GeO$_{3}$Si (space group R$\bar{3}$) by LC-ωPBE+SOC → calculated band gap E$_{g}$ 9.31 eV
Hg$_{3}$MoN$_{4}$ (space group Pmn2$_{1}$) by DFT (LDA) → calculated minimum direct band gap 0.420 eV